DFT results

Q: What does r2SCAN+U shifted to the HSE06 gap give for inverse trirutile Cr$_2$WO$_6$ [#136]?
A: The n$_{⊥c}$ (λ = 589 nm) is 2.47 and the index of refraction for c-polarized light (589 nm) is 2.59.

Task: estimate the r2SCAN result for hexagonal Ca$_{10}$Si$_3$O$_{12}$(SO$_4$)$_3$F$_2$ [#174].
Answer: volume 12.6 Å³ per atom

Task: estimate the r2SCAN result for Ir-193 Mossbauer data on orthorhombic Mn$_2$Ir [#62].
Answer: Ir isomer shift δ (vs. Ir metal) 0.72 mm/s

Task: estimate the r2SCAN result for orthorhombic BiRuO$_4$ [#63].
Answer: electron occupation of the 6s subshell per bismuth atom 1.8, centroid of the occupied Bi 6s PDOS (E$_{VBM}$ = 0) -9.03 eV, electron occupation of the 6p subshell per bismuth atom 1.3, centroid of the occupied Bi 6p PDOS (E$_{VBM}$ = 0) -4.29 eV, electron occupation of the 4d subshell per ruthenium atom 5.6 and centroid of the occupied Ru 4d PDOS (E$_{VBM}$ = 0) -4.66 eV

Q: What does r2SCAN give for orthorhombic Ba$_4$GaON$_3$ [#61]?
A: The electron effective mass is 0.89 m₀.

Task: estimate the r2SCAN+rVV10 result for trigonal Mg$_2$Ga$_2$Se$_3$S$_2$ [#164].
Answer: Pugh ratio (K/G) 1.72, v$_l$ 4.25 km/s, transverse sound velocity 2.43 km/s, Debye velocity 2.70 km/s, Debye temperature 287 K and minimum lattice thermal conductivity 0.65 W/m·K

Q: What does r2SCAN give for δ-zinc dicyanoaurate?
A: The stiffness coefficient c$_{44}$ is 17.8 GPa, the stiffness coefficient c$_{55}$ is 9.9 GPa, the stiffness coefficient c$_{66}$ is 2.6 GPa, the stiffness coefficient c$_{15}$ is -6.8 GPa, the stiffness coefficient c$_{25}$ is 2.0 GPa and the stiffness coefficient c$_{35}$ is -6.0 GPa.

Q: What does r2SCAN+rVV10 shifted to the HSE06 gap give for BiInCl6 [C2]?
A: The direct optical absorption onset E$_{onset}$ at 1 μm⁻¹ is 4.73 eV, the calculated absorption edge offset above E$_g$ is 0.15 eV, the direct optical absorption onset E$_{onset}$ at 10 μm⁻¹ is 4.89 eV, the α$_{dir}$(589 nm) is 0.00 per μm and the ideal solar cell efficiency η (thickness L = 0.5 μm, direct absorption) is 0.0 %.